Calculated properties

crystal & space group & case & functional & computed smallest direct gap [eV] \\
\hline
CdLiVO$_4$ & Cmcm & 5 GPa & HSE & 4.521 \\